First-principles data

Within HSE06, CoHfInIr (110) [F4̄3m] (slab thickness = 4.5 Å) is found to have a total magnetic moment per atom of 0.2 Bohr magnetons per atom.
Hg₂I₄Rb₂Sn (101) [I4/mmm] (slab thickness = 12.5 Å) was studied in rMS-RPBEl (remark: doubtful: it includes the strain energy of another functional's geometry), where its specific surface energy equals 0.0 J/m2.
Within rev-vdW-DF2, CrAlSe3 [Cmc21] is found to have an effective mass of electrons of 0.74 m_0.
Within HISS, B₂RuTi₂ (100) [P4/mbm] (slab thickness = 8.7 Å) (remark: doubtful: it includes the strain energy of another functional's geometry) is found to have a specific surface energy of 4.2 J/m2.
A substitutional N impurity at the B site (site 1 of 3) in B₄Y [P4/mbm] (1 of 32 replaced) was studied in r2SCAN, where its ΔE_sub equals 2.7 eV.
P substituting for Se (site 4 of 6) in Cu3GaAl2Se6 [C2] (1 in 12) was studied in PET-OMAD-S (machine-learned potential), where its ΔE_sub equals 0.7 eV.
Within PET-MAD-S 1.6 (machine-learned potential), As₃Cd₂KZn₂ [R3̄m] is found to have an elastic stiffness coefficient c44 of 15.01 GPa, a ν_VRH of 0.278, a longitudinal wave speed cL in a polycrystal of 3.729 km s⁻¹, a polycrystalline transverse sound velocity of 2.068 km s⁻¹ and a Debye temperature (elastic) of 236.2 K.
Within MS-PBEl, Mo₂NbW (110) [F4̄3m] (slab thickness = 6.7 Å) is found to have a work function of 4.6 eV.
Within r²SCAN+rVV10, a substitutional S impurity at the O site in a sheet of GeO (1 of 16 replaced) is found to have a calculated maximum bandgap in the neighbourhood of the Fermi energy of 2.921 eV and a calculated energy separation between the highest filled and lowest empty states of 2.921 eV.
Cs4Cl3Br [I4/mmm] was studied in PBEsol+D3, where its effective mass of electrons equals 0.52 m_0.
Within PET-MAD-S 1.6 (machine-learned potential), a neutral W monovacancy in tungstenite (S₂W) [P6₃/mmc] (supercell of 24 atoms, under tungsten-rich conditions) (remark: doubtful: it includes the strain energy of another functional's geometry) is found to have a formation energy E_f of 5.5 eV.
Within rMS-RPBEl, Al₅AsNP₃ (100) [Imm2] (slab thickness = 5.6 Å) is found to have an ionisation energy of 4.9 eV.
CHfNbSn [P3̄m1] was studied in HSE06, where its electronic density of states near the Fermi level (within about 0.2 eV) equals 0.261 states/eV per atom.
Within r2SCAN, C₂MgZr₃ [P6₃/mmc] is found to have an electronic density of states near the Fermi level (within about 0.4 eV) of 0.516 states/eV per atom.
Within rSCAN, P substituting for C (site 6 of 6) in GeSiC3 [Cm] (1 in 18) (remark: doubtful: it includes the strain energy of another functional's geometry) is found to have a ΔE_sub of -0.7 eV.
Within r2SCAN, a substitutional Pb impurity at the Al site in perovskite AlCTi₃ (1 of 8 replaced) is found to have a ΔE_sub of 0.7 eV.
AlCuTi₂ [P2₁/m] was studied in PBEsol, where its volume per atom equals 15 Å^3/atom.
Pd₂TaZn [P4/mmm] was studied in PET-OMat-S (machine-learned potential), where its frequency of the lowest Γ-point optical mode (negative values denote imaginary frequencies) equals 103.8 cm⁻¹.
FeTi₄ (101) [I4/m] (slab thickness = 11.0 Å) was studied in rev-vdW-DF2 (remark: doubtful: it includes the strain energy of another functional's geometry), where its specific surface energy equals 2.4 J/m2.
A substitutional Br impurity at the Se site (site 7 of 10) in Pt₃Se₁₀SnZr [P3m1] (1 of 30 replaced) was studied in r²SCAN+D3(BJ), where its electronic density of states near the Fermi level (within about 0.4 eV) equals 0.232 states/eV per atom.
Sr substituting for Y (next to 1 Ni and 6 Pt) in Y3Pt2Ni [P21/m] (1 in 12) was studied in BEEF-vdW (remark: doubtful: it includes the strain energy of another functional's geometry), where its ΔE_sub equals 1.2 eV.
Ag₂Mg₆Rh (0001) [P3̄m1] (slab thickness = 8.7 Å) was studied in HSE06 (remark: doubtful), where its electronic density of states near the Fermi level (within about 0.2 eV) equals 0.424 states/eV per atom.
A neutral Ga interstitial in GaAl6BN8 [F-43m] (32-atom cell, from the pure elements) was studied in optPBE-vdW (remark: doubtful: it includes the strain energy of another functional's geometry), where its formation energy E_f equals 5.7 eV.
The (010) surface of Cu5Sb [C2/m] (3.7 Å film) was studied in HSE06 (remark: doubtful), where its electronic density of states near the Fermi level (within about 0.2 eV) equals 0.215 states/eV per atom.
Within HISS, B₄Co₄La (001) [P4₂/n] (slab thickness = 7.5 Å) is found to have a calculated band gap Eg of 0.0 eV.
The (110) surface of ScCuSnS3 [Cmc21] (3.6 Å film) was studied in HSE06, where its calculated band gap Eg equals 2.6 eV.
BaBr₃CaCl₄Cs₄I [Amm2] was studied in PBE0, where its calculated band gap Eg equals 5.9 eV.
hexagonal Pd2Ge [P-62m] was studied in r2SCAN, where its volume per atom equals 15 Å^3/atom.
A substitutional As impurity at the P site (site 2 of 2) in P₃S₄Sc₈ [C2/m] (1 of 6 replaced) was studied in r2SCAN, where its lattice parameter along the a axis equals 10.45 Å, its lattice constant b equals 10.47 Å, its c-axis lattice parameter equals 7.388 Å, its ⟨d⟩ from the doped site to its 6 NNs equals 2.657 Å and its volumetric strain based on volume per atom equals 0.766 %.
CdInPSe (112̄0) [R3m] (slab thickness = 10.5 Å) was studied in vdW-DF (remark: doubtful: it includes the strain energy of another functional's geometry), where its specific surface energy equals 0.5 J/m2.
Within r²SCAN+rVV10, a neutral La monovacancy in BLaMn₂Si₂ [P4/mmm] (24-atom simulation cell, with respect to the elemental phases) is found to have a formation energy E_f of 4.9 eV.
Within r²SCAN+rVV10, a substitutional Mn impurity at the Co site (next to 5 Si and 3 V) in Co₂Si₃V [R3m] (1 of 8 replaced) is found to have a ΔE_sub of 1.5 eV.